Simulation summary

bare (100) face of MgO, surface Mg atom (bonded to H and 5 O; level with the adsorbate-free surface's top heavy atom; one of 2 alike) beside intact adsorbed SiH3(NiPr2), at a coverage of 0.71/nm²; HSE06 ΔSCF on r2SCAN+rVV10 geometries (remark: its lab check passed, but had no case like this; its calibration, in a metal, may not carry over); Mg 2p3/2 XPS peak position on a binding-energy scale zeroed at the adsorbate-free surface's vacuum level and calibrated with one measured line: 53.63 eV
α-cristobalite SiO2(101) with 4.9 single silanols per nm², Mg atom (bonded to 10 C, and to O of the surface) of intact adsorbed Mg(EtCp)2, coverage 0.61 per nm²; PBEsol ΔSCF on r2SCAN+rVV10 geometries (remark: its lab check passed, but had no case like this; its calibration, in a metal, may not carry over); Mg 2p3/2 XPS peak position on a binding-energy scale zeroed at the adsorbate-free surface's vacuum level and calibrated with one measured line: 55.83 eV